{"compound": "RbOs2O6", "space_group": "Fd-3m", "method": "DFT (PBEsol)", "a [Å]": 10.15, "density [g/cm³]": 7.146, "average nearest-neighbor distance ⟨dNN⟩ [Å]": 2.049, "min. Os–1NN distance [Å]": 1.912, "largest Os–ligand distance in the first coordination shell [Å]": 1.912, "experimental value": "a = 10.114 Å (β-pyrochlore)"}
{"compound": "In₆AlSb₇ (indium aluminum antimonide)", "space_group": "R3", "system": "-3.6% biaxial strain in the (0001) plane", "method": "DFT (PBE)", "a [Å]": 11.86, "c lattice constant [Å]": 11.63, "density [g/cm³]": 5.516, "average nearest-neighbor distance ⟨dNN⟩ [Å]": 2.757, "min. Al–1NN distance [Å]": 2.659, "largest Al–ligand distance in the first coordination shell [Å]": 2.704}